Calculated properties

protonolysis reaction SiCl$_2$I$_2$(g) + HI(g) → SiClI$_3$(g) + HCl(g) by ωB97X-D3(BJ) → Si-I distance (new bond in the first product) 2.40 Å, Si-I Mayer bond order (new bond in the first product) 1.23, Hirshfeld charge on the Si in the first product 0.20 e, H-Cl distance (new bond in the second product) 1.28 Å, H-Cl Mayer bond order (new bond in the second product) 0.99
product complex (PC) for the ligand exchange TaH$_3$I$_2$(g) + SiH$_4$(g) → TaH$_4$I(g) + SiH$_3$I(g), spin singlet by ωB97X-D3(BJ) → Si-I distance (bond that the reaction forms) 2.49 Å, Si-I Mayer bond order (bond that the reaction forms) 0.96
protonolysis reaction SiI(CH$_3$)$_3$(g) + HI(g) → SiI$_2$(CH$_3$)$_2$(g) + CH$_4$(g) by ωB97X-D3(BJ) → Si-I distance (new bond in the first product) 2.43 Å, Si-I Mayer bond order (new bond in the first product) 1.14, Hirshfeld charge on the Si in the first product 0.30 e, H-C distance (new bond in the second product) 1.10 Å, H-C Mayer bond order (new bond in the second product) 1.00